DFT results

sapphire (Al2O3), Mo_{Al} center, charge -1, spin 1, about C3 symmetry, nucleus: Al with 6 O at 1.80 to 2.00 Å, 3.29 Å from the atom with the most spin, mean of 3 alike | PBEsol on HSE06 geometries | aluminum-27 nuclear quadrupole coupling eQV_zz/h -4.35 MHz | spin density integrated over the atom's Voronoi cell 0.005 electrons